DFT results

3C-SiC [F-43m], interstitial As, charge +5, no free-carrier scattering by HSE06 (partly with r2SCAN force constants) + T-matrix and Boltzmann transport (remark: the same calculation in r2SCAN missed its lab check on dopants that give free carriers; the defect's scattering is probably a little low; may not be converged in the phonon mesh) -> lattice heat conductivity for 1 × 10¹⁷ defects per cubic centimetre at room temperature 539 W/m-K, phonon heat conductivity for 1 × 10¹⁸ defects per cubic centimetre at room temperature 517 W/m-K, κ_lat(300 K) at a defect concentration of 1×10¹⁹ cm⁻³ 396 W/m-K, kph (300 K, defect conc. 1e20 cm⁻³) 195 W/m-K